Simulation summary

Crystal & Space group & Case & Method & Remark & Result & experimental value \\
\hline
In$_{2}$CS & P3m1, No. 156 & ε$_{biax}$ = +1% in the (0001) plane & PBE+D3(BJ) & - & elastic strain energy 2.233 meV per atom; mean biaxial stress (tension positive) 1.658 GPa & - \\
Mo10Ge3Si3 & Fmm2 & - & DFT-PBE & - & average DOS within approximately ±0.4 eV of the Fermi level 0.648 states/eV per atom & - \\
YScAl2N4 & P2/m & -1.5% biaxial strain in the (001) plane, other dimensions held & GW (G₀W₀@PBE) & - & calculated energy band gap 1.37 eV & - \\
ordered Cd$_{0.5}$Zn$_{0.5}$O & P3m1, No. 156 & ε$_{biax}$ = +2.25% in the (0001) plane & GW (G₀W₀@PBE) & - & calculated minimum direct energy gap 0.538 eV & - \\
hexagonal BN & - & - & PBE0 & - & calculated energy band gap 5.56 eV & band gap = 6.4 eV (hexagonal, approximate) \\
Cd$_{6}$Se$_{5}$Te & Cm, No. 8 & ε$_{biax}$ = +1.5% in the (010) plane & Stillinger-Weber (force field) & - & volume 29.2 A^3/atom & - \\
MgCdHgSe$_{3}$ & P3m1, No. 156 & ε$_{biax}$ = -0.8% in the (11$\bar{2}$0) plane & DFT-r2SCAN & - & cell parameter a 4.296 Å; c 10.43 Å; density 5.676 g/cc; average nearest-neighbor distance ⟨d$_{NN}$⟩ 2.611 Å; shortest bond length from Cd to its first coordination sphere 2.644 Å; longest Cd bond length in the first coordination shell 2.648 Å & - \\
Ba$_{2}$ZrPbO$_{6}$ & P4/mmm, No. 123 & under uniaxial strain of +3% in the [001] direction, other dimensions fixed & DFT-PBEsol & - & average nearest-neighbor distance ⟨d$_{NN}$⟩ 2.289 Å; shortest bond length from O to its first coordination sphere 2.107 Å; longest O bond length in the first coordination shell 2.231 Å & - \\
B2 CoAl & Pm-3m & on the lattice of CoFe & WC & - & net spin moment 0.00 μB per atom & - \\
α-quartz SiO$_{2}$ & - & ε_[11$\bar{2}$0] = -1%, uniaxial & DFT-PBEsol & - & effective mass of electrons 0.50 m0 & SiO2 (amorphous): electron mass = 0.5 m_e (film, tunnelling effective mass, thermally grown thin oxide, Fowler-Nordheim tunnelling) \\
Pb$_{2}$InNbO$_{6}$ & Amm2, No. 38 & - & DFT-PBE & - & calculated minimum direct energy gap 2.835 eV & - \\
BeCo$_{3}$O$_{4}$ & P3m1, No. 156 & in the unit cell of BeMg$_{3}$O$_{4}$ & DFT-PBEsol & - & average nearest-neighbor distance ⟨d$_{NN}$⟩ 1.844 Å; average distance from the Co site to its 4 nearest neighbors 1.944 Å & - \\
BaSnTi$_{2}$O$_{6}$ & Amm2, No. 38 & - & DFT-PBE & - & effective mass of electrons 1.09 m0 & - \\
BiI & Fm$\bar{3}$m, No. 225 & - & PET-OMAD-S (machine-learned potential) & doubtful: it includes the strain energy of another functional's geometry & relative energy vs. the C2/m polymorph 507.1 meV per atom & - \\
Ga$_{2}$ScAlO$_{6}$ & P4/mmm, No. 123 & - & DFT-PBE & - & average DOS within approximately ±0.2 eV of the Fermi level 0.631 states/eV per atom & - \\
TiTa$_{2}$Nb$_{2}$N$_{5}$ & C2/m, No. 12 & - & SevenNet-l3i5 (machine-learned potential) & - & G$_{H}$ 96.20 GPa; E$_{Hill}$ 261.5 GPa & - \\